Simulation summary

3C-SiC, rhodium incorporated on the silicon sublattice (RhSi), 3C polytype, charge -1, spin 1, about Cs symmetry, nucleus: C with 4 Si at 1.88 to 1.90 Å, 4.76 Å from the atom with the most spin, mean of 4 alike, the lower in isotropic coupling's size of 2 such by DD-PBE0 on HSE06 geometries (remark: the ground state is unsure) → ¹³C Fermi contact term a 6.54 MHz, dipolar ¹³C hyperfine coupling constant T (A∥ = a_iso + 2T) 0.36 MHz, integrated spin magnetization in the atom's Voronoi volume 0.008 electrons